First-principles data

Q: What does HSEsol give for CdZnO2 [P3m1] (+1.5% biaxial strain in the (0001) plane)?
A: The theoretical band gap is 1.35 eV.

Task: estimate the r²SCAN result for tetragonal H₈InN₄Rb [P4/n] (biaxially strained by +1.5% in the (001) plane).
Answer: theoretical band gap 2.91 eV

Task: estimate the PBE0@PBE result for tetragonal ordered Hf₀.₅Zr₀.₅GeO₄ [I4̄m2].
Answer: theoretical band gap 6.99 eV

Task: estimate the PBE+rVV10L result for orthorhombic AuO₂Rb [Cmcm].
Answer: theoretical band gap 1.59 eV

Q: What does PBE give for trigonal ordered HfSTe₀.₅Se₀.₅ [P3m1] (biaxially strained by +2.4% in the (0001) plane)?
A: The theoretical band gap is 0.00 eV.

Task: estimate the GW (G₀W₀@PBEsol) result for tetragonal ordered Hf₀.₅Zr₀.₅O₂ [P4̄m2].
Answer: theoretical band gap 5.95 eV

Q: What does HSE06@PBE give for trigonal ordered CdS₀.₅Se₀.₅ [P3m1] (-4.5% equibiaxial strain in (0001), other strain components zero)?
A: The theoretical band gap is 1.70 eV.

Q: What does PBEsol give for monoclinic Ge₇Ni₇PtSi [Cm] (biaxially strained by -1.6% in the (001) plane)?
A: The theoretical band gap is 0.00 eV.

Task: estimate the HSE06 result for hübnerite (MnO₄W) (AFM stacking of FM (100) layers).
Answer: theoretical band gap 2.62 eV

Task: estimate the HSE06@PBE result for triclinic ordered Sn₀.₂₅Ge₀.₂₅Si₀.₅O₂ [P1].
Answer: theoretical band gap 5.28 eV

Task: estimate the r2SCAN+rVV10 result for trigonal SSeV [P3̄m1].
Answer: theoretical band gap 0.00 eV

Q: What does r2SCAN+D3(BJ) give for TiZrS4 [P-3m1] (+1.2% biaxial strain in the (0001) plane)?
A: The theoretical band gap is 0.49 eV.

Q: What does r²SCAN give for a sheet of Pb2SSe (+0.5% biaxial strain in its plane)?
A: The theoretical band gap is 1.71 eV.

Task: estimate the PBEsol result for tetragonal Ag₆AuPd [P4/mmm].
Answer: theoretical band gap 0.00 eV

Q: What does r²SCAN give for tetragonal Hf₃NbO₈ [I4̄2m] ([001] axis strained uniaxially by -1.5%)?
A: The theoretical band gap is 0.00 eV.

Task: estimate the HSE06 result for tetragonal ordered Sn₀.₅Ge₀.₅Se₀.₇₅Te₀.₂₅ [P4/mmm] (under 2 GPa pressure).
Answer: theoretical band gap 0.00 eV